When the reaction Hf(NEtMe)4 → C12H31HfN4* + H* (by C-H scission; Hf(NEtMe)4 = tetrakis(ethylmethylamido)hafnium) at a full inhibitor layer of butanethiol (bound by BuSH → C4H9* + S* + ½ H2; 2.7 per nm²), less one molecule per cell, on bare W(110) (1.48 nm² cell, gas at 10 Pa) is calculated with transition-state theory on rev-vdW-DF2//r2SCAN+rVV10 (remark: not checked against measurements; a product has no bond to the surface, and might desorb; with estimated vibrations), the log10(k_−1/s⁻¹) for the reverse step at 250 °C is 11.5.

We ran transition-state theory on rev-vdW-DF2//r2SCAN+rVV10 on the reaction iPrOH → C3H7O* + H* (by C-H scission, on the surface's metal atoms; iPrOH = isopropanol) on pristine (100) surface of TiN (1.16 nm² cell, gas at 10 Pa) (remark: this method missed its lab check on sticking probabilities; with estimated vibrations) and found that its log10(k_−1/s⁻¹) for the reverse step at 250 °C is 3.5 and its log10 of the reaction probability at 250 °C is -13.3.

When the reaction Hf(MeCp)2Me(OMe) → C14H19HfO* + H* (by C-H scission; Hf(MeCp)2Me(OMe) = methoxo(methyl)bis(methylcyclopentadienyl)hafnium) at a full inhibitor layer of butanal (bound by butanal → C4H7O* + ½ H2; 3.8 per nm²) on bare Ru(0001) (1.57 nm² cell, gas at 10 Pa) is calculated with transition-state theory on r2SCAN+rVV10 (remark: not checked against measurements; a product has no bond to the surface, and might desorb; the inhibitors move aside, over an unknown barrier; with estimated vibrations), the log10(k_−1/s⁻¹) for the reverse step at 250 °C is 10.2.